Computed values

| Formula | Symmetry | System | Method | Remark | Result |
|---|---|---|---|---|---|
| B2Ir | #59 | (100)-oriented surface, film thickness 4.7 Å | HSE | doubtful: it includes the strain energy of another functional's geometry | γ_surf 2.15 J m-2 |
| InV2 | #139 | - | r²SCAN | - | volume 15.9 A^3/atom |